DFT results

| formula | system | functional | remark | result |
|---|---|---|---|---|
| single Cs adatom on a free-standing pristine 1T-ZrS2 monolayer | adatom at its adsorption site, supercell with 48 sheet atoms | HSE06+rVV10 on r²SCAN+rVV10 geometries | the spin state depends on the k-mesh | E_HOMO vs. vacuum level on the side with the atom -3.97 eV; lowest unoccupied level relative to vacuum on the atom side -3.72 eV |
| Ti on the Si site at the (131) twin boundary in C54 TiSi2 | one antisite atom per 0.73 nm², with a the shortest axis and c the longest | RPBE | not checked against measurements | energy change on moving the solute from a substitutional site in bulk TiSi2 to the most stable segregation site -0.91 eV |